When polar orthorhombic (Pca21) Hf0.5Zr0.5O2 with Ga on 12.5% of the cation sites and compensating vacancies on 3.12% of the O sites ((001) film at -2% biaxial strain, one quasi-random Hf14Zr14Ga4O62 cell) is calculated with r2SCAN+rVV10, the mean displacement of the anions along the polar axis from the cubic fluorite positions is 0.255 Å.